Calculations on TiTaNbIr (F-43m) with r²SCAN yield an E_form of -0.52 eV per atom.

With PBEsol, we obtain for a neutral cobalt antisite on the yttrium site in CoRuY2Si2 (No. 115) (24 atoms per supercell) a mean outward displacement of first-shell atoms from the defect site of -0.036 Å and a maximum displacement of a host atom from its unrelaxed position of 0.103 Å.

With HSEsol, we obtain for neutral fluorine in an interstitial position in Ca4GeSe5 (No. 79) (30 atoms per supercell) a calculated largest spacing between adjacent energy levels near the Fermi level of 1.811 eV, a calculated energy of the lowest unoccupied state relative to the highest occupied state of 0.580 eV, a net μ_spin per cell of 1 μB and a maximum local spin moment of 0.170 μB.

Calculations on a cadmium-for-calcium substitution (16-fold site) in Zn8PdCa3 (No. 12) (sublattice concentration 1/9) with optPBE-vdW yield a substitutional energy of 0.64 eV.

With HSE06, we obtain for Ni5HfSc4(101) surface (No. 123) (9.2 Å thick layer) a vacuum work function of 3.68 eV.

With PBEsol, we obtain for Mo3W4Ta4 (No. 12) a DOS within ~0.4 eV of E_F of 0.525 states/eV per atom, a Hill-averaged shear modulus G_H of 110.0 GPa, a Young's modulus E in the Hill approximation of 290.7 GPa, a Poisson's ratio from the Hill-averaged bulk and shear moduli of 0.321, a polycrystalline longitudinal sound velocity of 5.059 km/s and a transverse elastic wave velocity in the polycrystal of 2.597 km/s.

With HSE06, we obtain for a chlorine-for-selenium substitution (next to 3 Ta) in a sheet of MoTaSe4 (sublattice concentration 1/24) a vacuum work function of 5.25 eV.

With OFR2, we obtain for a neutral gallium antisite on the titanium site in Ga2PtRhTi2 (No. 187) (36-site supercell, all Δμ = 0 relative to the elemental phases) (remark: doubtful: it includes the strain energy of another functional's geometry) an E_f of 1.51 eV.

With HSE06, we obtain for Y2NiAl4Si2 (I4/mmm) (remark: doubtful) a DOS within ~0.2 eV of E_F of 0.310 states/eV per atom.

Calculations on the (10-10) surface of ScOsGe (P-62m) (6.0 Å film) with r²SCAN yield a mean NN distance of 2.560 Å, a height difference between the highest and lowest nuclei in the film of 4.606 Å and a shortest interatomic distance of 2.443 Å.

Calculations on a gallium-for-zinc substitution in Zn4P6N12O (No. 217) (sublattice concentration 1/8) with r²SCAN+D3(BJ)-ATM yield a net μ_spin per cell of 1 μB and a maximum local spin moment of 0.195 μB.

With PBEsol, we obtain for the (11-20) surface of La2NiZnO6 (R-3) (11.0 Å film) a VBM depth below vacuum of 6.10 eV.

With PBEsol, we obtain for ordered Rb0.5Li0.5Cl(100) surface (No. 129) (4.7 Å thick layer) a VBM depth below vacuum of 6.62 eV.

Calculations on a selenium-for-tellurium substitution (next to 1 Ag and 2 In) in In5AgTe8 (No. 111) (sublattice concentration 1/16) with AM05 (remark: doubtful: it includes the strain energy of another functional's geometry) yield a substitutional energy of -0.26 eV.

With DD-r²SCANH, we obtain for Ge substituting for N in Zr2N2Se (P63/mmc) (1 in 16) (remark: doubtful) a calculated largest spacing between adjacent energy levels near the Fermi level of 0.445 eV.

Calculations on Ag3TeSe4(110) surface (No. 31) (11.0 Å thick layer) with mBEEF (remark: doubtful: it includes the strain energy of another functional's geometry) yield a surface energy of 0.04 J/m².